- RhAl [P2/m]: PBEsol e-ph coupling constant 0.381, electron mean free path λ (300 K) 6.912 nm
- Bi4Te4I3Cl [Cm]: rVV10 me* 0.25 mₑ
- Rh2PdZn3 [P4/mmm], -0.5% biaxial strain in the (100) plane: HSE06 V/N 14 Å^3/atom
- SrIr2In2 [I4/mmm]: PBEsol elastic stiffness constant C33 176.4 GPa, elastic stiffness constant C44 33.81 GPa, Poisson's ratio (Voigt–Reuss–Hill average) 0.367, longitudinal wave velocity of the polycrystalline aggregate 3.784 km/s, polycrystalline shear wave velocity 1.736 km/s, θD from elastic constants 207.8 K